Calculated properties

When Sr2LuNbO6 (P21/c) is calculated with r²SCAN, the mean Bader charge on strontium atoms is 1.62 e, the mean Bader charge on lutetium atoms is 2.18 e, the mean Bader charge on niobium atoms is 2.87 e and the mean Bader charge on oxygen atoms is -1.38 e. We ran r²SCAN on orthorhombic InN₄TaZn₂ (Pmn2₁, No. 31) and found that its mean Bader charge on zinc atoms is 1.13 e, its mean Bader charge on indium atoms is 1.60 e, its mean Bader charge on tantalum atoms is 2.49 e and its mean Bader charge on nitrogen atoms is -1.59 e. We ran r²SCAN on CaRh6Ge3Si (P-6m2) and found that its mean Bader charge on calcium atoms is 1.41 e, its mean Bader charge on rhodium atoms is -0.50 e, its mean Bader charge on germanium atoms is 0.22 e and its mean Bader charge on silicon atoms is 0.94 e. We ran r²SCAN on tetragonal LaMg₄Sr₃ (P4/mmm, No. 123) and found that its mean Bader charge on strontium atoms is 1.13 e, its mean Bader charge on lanthanum atoms is 0.65 e and its mean Bader charge on magnesium atoms is -1.01 e.